Calculated properties

| Crystal | Symmetry | Method | Energy per atom referenced to the I222 structure [meV atom⁻¹] |
|---|---|---|---|
| ordered In₀.₅Ga₀.₅Te | I4cm, No. 108 | GGA-PBEsol | -46.63 |